Simulation summary

[optB88-vdW//r2SCAN+rVV10] bare TiN(100) slab, reaction CHO2* → CHO* + O* at a full inhibitor layer of HCOOH (bound by HCOOH → CHO2* + ½ H2; 5.6 per nm²), lateral cell area: 1.78 nm² (remark: r2SCAN+rVV10 missed its lab check on layers' densities and losses; the products may lie far above their lowest places): ΔE_rxn (adsorbed products) = 2.20 eV
[optB88-vdW//rev-vdW-DF2] the reaction CH2NH2* → CHNH2* + H* on Rh(111) (remark: not checked against measurements): reaction energy at infinite separation of the adsorbed species = 0.01 eV
[r2SCAN+rVV10] bare copper(111), reaction Hf(NMe2)4 → C8H23HfN4* + H* (by C-H scission; Hf(NMe2)4 = tetrakis(dimethylamido)hafnium) at a full inhibitor layer of 1,3-dimethylimidazol-2-ylidene (bound by IMe → C5H7N2* + ½ H2; 3.4 per nm²), less one molecule per cell,, lateral cell area: 1.48 nm² (remark: not checked against measurements; a product has no bond to the surface, and might desorb; the inhibitors move aside, over an unknown barrier): reaction energy from the separated reactants to the adsorbed products = 0.25 eV
[optB88-vdW//rev-vdW-DF2] CH₃C* + O* → CH₂C* + OH* step on the (321) surface of Mo (remark: not checked against measurements): reaction energy at infinite separation of the adsorbed species = 0.25 eV
[HSE06-D3(BJ)//r2SCAN+rVV10] hydroxylated α-cristobalite SiO₂(101) (4.9 OH/nm², single silanols), etch step (*O)SiF3 + HBr(g) → *OH + SiBrF3(g) (HBr breaking the last Si-O back bond; once the site has reacted with 2 HF), periodic slab with a lateral area of 1.63 nm² (remark: not checked against measurements): ΔE (separated reactants → separated products) = 0.45 eV, E(adsorbed products) − E(separated reactants) = 0.03 eV, energy required to desorb the volatile reaction product = 0.42 eV
[r2SCAN+rVV10] native oxide of Co metal (wurtzite CoO(0001) model, 5.7 bridging OH groups per nm²), reaction OH* + AcOH → OAc* + H2O (AcOH = acetic acid), lateral cell area: 1.40 nm² (remark: not checked against measurements): reaction energy from the separated reactants to the adsorbed products = -1.38 eV, ΔE_rxn (separated reactants → separated products) = -0.94 eV, byproduct desorption energy, E_des = 0.45 eV
[HSE06-D3(BJ)//r2SCAN+rVV10] bare amorphous HfO2, etch step *OH + *OH → *O + H2O(g) (H2O forming from OH and a neighbouring OH; once the site has reacted with 2 HF), 1.19 nm² cell (remark: not checked against measurements; one patch of a glass that a learned potential made; other bonds change too; the initial surface may have a lower form): energy change of the step to separated products, at the best site found = 1.03 eV
[rev-vdW-DF2//r2SCAN+rVV10] Si₀.₅Ge₀.₅(100)-(2×1), with one H on each dimer atom, etch step Cl2(g) → Cl (on a further Si) + Cl (on a further Si), with the surface's Ge-Si and Ge-Si parted (the first reaction of Cl2 near the Ge-Ge back bond of (*Ge)2(*SiH)GeH), lateral cell area of 1.22 nm² (remark: not checked against measurements; its electronic state is in doubt; one random arrangement of the alloy; the path was followed in a higher electronic state): energy of the product relative to the separated reactants = -1.33 eV
[rev-vdW-DF2] reaction SiBr* + H* → HBr* + Si* on Si-terminated C54-TiSi2(111) (remark: not checked against measurements; the surface itself rearranges): reaction energy at infinite separation of the adsorbed species = 1.13 eV
[rev-vdW-DF2] IrH(CO)₃* + H* → Ir(CO)₃* + H₂* step on the (111) surface of Ir (remark: this method puts whole depositions too far uphill): reaction energy at infinite separation of the adsorbed species = 0.81 eV
[r2SCAN+rVV10//rev-vdW-DF2] CH₂CHC(CCH)CHC* + O* → CHCHC(CCH)CHC* + OH* step on the (101̄5) surface of Ru (remark: not checked against measurements): reaction energy at infinite separation of the adsorbed species = 0.36 eV
[optB88-vdW//rev-vdW-DF2] reaction Ti(N(CH3)2)2(CH3)Cl* → Ti(N(CH3)2)2Cl* + CH3* on Al-terminated γ-TiAl(110) (remark: this method puts whole depositions too far uphill): reaction energy at infinite separation of the adsorbed species = -0.01 eV
[RPBE//rev-vdW-DF2] elementary step CH₃CH(CH)NC(CH₃)NCH(CH₂)CH₃* + * → CH₃CH(CH)NC(CH₃)NCH(CH)CH₃* + H* on Co(0001) (remark: not checked against measurements): reaction energy at infinite separation of the adsorbed species = -0.14 eV
[r2SCAN+rVV10] bare tungsten(110), reaction Hf(NMe2)4 → C8H23HfN4* + H* (by C-H scission; Hf(NMe2)4 = tetrakis(dimethylamido)hafnium) at a full inhibitor layer of hexafluoroacetylacetone (enol) (bound by Hhfac → C5HO2F6* + ½ H2; 2.0 per nm²), lateral cell area: 1.48 nm² (remark: not checked against measurements; a product has no bond to the surface, and might desorb; the inhibitors move aside, over an unknown barrier): reaction energy from the separated reactants to the adsorbed products = -1.47 eV
[rev-vdW-DF2//r2SCAN+rVV10] a-Al₂O₃ (7.2 OH/nm²), reaction Mo(CO)6 → Mo(CO)5* + CO at a full inhibitor layer of methanethiol (bound by MeSH + OH* → CH3S* + H2O; 4.5 per nm²), lateral cell area: 1.11 nm² (remark: not checked against measurements; one patch of a glass that a learned potential made; the slab has a lower form): reaction energy from the separated reactants to the adsorbed products = 1.39 eV, ΔE_rxn (separated reactants → separated products) = 1.56 eV
[optB88-vdW//rev-vdW-DF2] the reaction N2* → 2 N* on Si-terminated ZrSi2(021) (axes c < a < b) (remark: not checked against measurements): reaction energy at infinite separation of the adsorbed species = -2.15 eV